Simulation summary

monoclinic Fe2Pt3Ni (C2/m, monoclinic); N12; net moment 1.23 μB per atom